r²SCAN run on Re in No. 194, vacancy-assisted Li migration, replacing rhenium, with a rhenium-site vacancy as its partner finished: QTAIM (Bader) net atomic charge of Li at the saddle point = 0.82 e, μ(Li) at the transition state = 0 Bohr magnetons, relaxation volume at the saddle point = -6.1 Å^3, minimum Li-Re distance at the transition state = 2.50 Å